DFT results

According to DFT-PBEsol, MgAg4Sn [F-43m] (remark: doubtful) has a density of states within about 0.2 eV of the Fermi level of 0.175 states/eV per atom.
At the DFT-PBEsol level, ordered Cd0.5Zn0.5Te [R-3m, no. 166] shows a density of states within about 0.2 eV of the Fermi level of 0.439 states/eV per atom and a mean Fermi velocity of 5.516 10⁵ m/s.
According to optB88-vdW, SbBN2 [R3m] has a density of states within about 0.2 eV of the Fermi level of 0.224 states/eV per atom and a mean Fermi velocity of 5.053 10⁵ m/s.
According to DFT-PBE, Ga2NAs [R3m, no. 160] has a density of states within about 0.2 eV of the Fermi level of 0.133 states/eV per atom and a mean Fermi velocity of 3.884 10⁵ m/s.
According to DFT-PBEsol, AgPt3Au2 [C2, no. 5] has a density of states within about 0.2 eV of the Fermi level of 0.747 states/eV per atom.
According to DFT-PBEsol, VB [Fm-3m] has a density of states within about 0.2 eV of the Fermi level of 0.268 states/eV per atom, a mean Fermi velocity of 4.419 10⁵ m/s, a shear modulus (Hill average) of 151.9 GPa, a Young's modulus (Hill average) of 378.5 GPa, an elastic constant C11 of 592.8 GPa and an elastic constant C12 of 76.55 GPa.
At the rSCAN level, ordered W0.5Mo0.5N [P-6m2, no. 187] (ε_biax = +2% in the (0001) plane) shows a density of states within about 0.2 eV of the Fermi level of 0.549 states/eV per atom and a mean Fermi velocity of 6.059 10⁵ m/s.
At the SCAN level, Au3Ag3Sn2 [Pm] (remark: doubtful) shows a density of states within about 0.2 eV of the Fermi level of 0.302 states/eV per atom.
According to DFT-PBEsol, CoAg2Cu [R3m, no. 160] has a density of states within about 0.2 eV of the Fermi level of 0.791 states/eV per atom, a mean Fermi velocity of 3.933 10⁵ m/s, a spin polarisation near the Fermi level of -62.56 % and a largest spin moment on one atom of 1.845 μB.
At the DFT-r2SCAN level, TaNbN2 [P-6m2] (+2% uniaxial strain along [0001]) shows a density of states within about 0.2 eV of the Fermi level of 0.044 states/eV per atom, an energy relative to the unstrained cell of 10.14 meV/atom and a uniaxial stress, positive in tension of 14.82 GPa.
According to rev-vdW-DF2, W2MoSi6 [C2/m, no. 12] has a density of states within about 0.2 eV of the Fermi level of 0.087 states/eV per atom.
At the r2SCAN+rVV10 level, Ni2Au2CdGe [P-6m2, no. 187] shows a density of states within about 0.2 eV of the Fermi level of 0.581 states/eV per atom.
According to DFT-PBEsol, Mn2ZnS3 [Immm] (+3% uniaxial strain along [001]) (remark: not the ground state) has a density of states within about 0.2 eV of the Fermi level of 0.534 states/eV per atom, a spin polarisation near the Fermi level of -16.86 %, a largest spin moment on one atom of 3.813 μB, an energy relative to the unstrained cell of 4.441 meV/atom and a uniaxial stress, positive in tension of 3.067 GPa.
At the LAK level, ordered W0.5Mo0.5 [Cmmm, no. 65] (at 6 GPa) shows a density of states within about 0.2 eV of the Fermi level of 0.434 states/eV per atom and a mean Fermi velocity of 8.711 10⁵ m/s.
At the BLYP level, HfZrVO6 [P3m1, no. 156] shows a density of states within about 0.2 eV of the Fermi level of 0.304 states/eV per atom, a spin polarisation near the Fermi level of 100 % and a largest spin moment on one atom of 1.069 μB.
According to DFT-PBEsol, PtCu3Al4 [P4/mmm, no. 123] (ε_biax = +1.5% in the (001) plane) has a density of states within about 0.2 eV of the Fermi level of 0.262 states/eV per atom and a mean in-plane stress, positive in tension of 1.812 GPa.
At the revPBE level, a sheet of NbSe2 (on the lattice of MoSe2) shows a density of states within about 0.2 eV of the Fermi level of 0.934 states/eV per atom.
According to rSCAN, CoAg [R-3m, no. 166] has a density of states within about 0.2 eV of the Fermi level of 0.542 states/eV per atom, a mean Fermi velocity of 5.360 10⁵ m/s, a spin polarisation near the Fermi level of -53.12 % and a largest spin moment on one atom of 2.010 μB.
At the revTPSS level, Au3Ge [Fm-3m] shows a density of states within about 0.2 eV of the Fermi level of 0.190 states/eV per atom and a mean Fermi velocity of 11.53 10⁵ m/s.
At the revTPSS level, Hf2ZrRuN4 [Pmmm, no. 47] (biaxially strained by +1.6% in the (001) plane, cell otherwise fixed) shows a density of states within about 0.2 eV of the Fermi level of 0.345 states/eV per atom.
At the RPBE level, Fe2CoPd [P4/mmm, no. 123] (-0.8% axial strain in the [100] direction) shows a density of states within about 0.2 eV of the Fermi level of 0.627 states/eV per atom, a mean Fermi velocity of 3.717 10⁵ m/s, a spin polarisation near the Fermi level of -56.38 %, a largest spin moment on one atom of 3.001 μB, an energy relative to the unstrained cell of 0.611 meV/atom and a uniaxial stress, positive in tension of -1.346 GPa.
At the DFT-r2SCAN level, Hf4CN3 [Cmmm, no. 65] shows a density of states within about 0.2 eV of the Fermi level of 0.262 states/eV per atom.
At the DFT-PBEsol level, PtSi [Pmmn, no. 59] (at the lattice parameters of NiSi) shows a density of states within about 0.2 eV of the Fermi level of 0.093 states/eV per atom, a shear modulus (Hill average) of 147.0 GPa, a Young's modulus (Hill average) of 406.1 GPa, a Poisson's ratio (Hill average) of 0.382, a longitudinal speed of sound in a polycrystal of 6.844 km/s and a transverse speed of sound in a polycrystal of 2.995 km/s.
According to rev-vdW-DF2, InBN2 [P3m1, no. 156] has a density of states within about 0.2 eV of the Fermi level of 0.628 states/eV per atom and a mean Fermi velocity of 2.861 10⁵ m/s.